First-principles data

When an isolated slab with 5 metal-atom layers built from bulk P21/c HfO2 in the (111) orientation (double-sided H2O adsorption, 4 per side per 49 Å² cell) is calculated with one-shot HSE06 on r2SCAN+rVV10 orbitals and geometries (remark: not checked against measurements), the energy relative to the bulk monoclinic (P21/c) phase and free H2O at 0 K is -19.5 meV per cation.

When a free-standing (100) slab of tetragonal (P42/nmc) Hf0.5Zr0.5O2 with 8 cation layers (Miller indices referred to a 3.6 × 3.6 × 5.2 Å cell, alternating Hf and Zr planes, 3 H2O adsorbed per 37 Å² cell on each surface) is calculated with r2SCAN+rVV10 (remark: not checked against measurements; it may have no barrier to the lower form; only metastable), the energy relative to the bulk monoclinic (P21/c) phase and free H2O at 0 K is 47.8 meV per cation and the energy above the lowest structure found for this film is 14 meV per cation.

We ran r2SCAN+rVV10 on a substrate-free ZrO2 film 8 cation layers thick, cut parallel to the (201) plane of the antipolar Pbca crystal (indexed in a 10.1 × 5.3 × 5.1 Å basis, double-sided H2O adsorption, 3 per side per 75 Å² cell) (remark: not checked against measurements) and found that its energy relative to the bulk monoclinic (P21/c) phase and free H2O at 0 K is 210.9 meV per cation and its energy of the crystal that it was cut from relative to the bulk monoclinic (P21/c) phase is 21.0 meV per cation.